Calculated properties

C12H12N2Te2 (space group P-1) (at 2 GPa) was studied in DFT-LDA, where its me* equals 0.80 m0.

La3Hg3Bi4 (space group I-43d) was studied in MACE-MPA-0 (machine-learned potential), where its volume per atom equals 30.7 Å^3/atom.

Ca4GeTe2S3 (space group C2) (uniaxial [100] strain of -1.6%) was studied in GGA-PBEsol, where its energy relative to the unstrained structure equals 1.707 meV/atom and its uniaxial normal stress (compression negative) equals -1.338 GPa.

Within BEEF-vdW, Pd8Sn2Bi (space group C2/m) is found to have a N(E) within ~0.4 eV of EF of 0.449 states/eV per atom.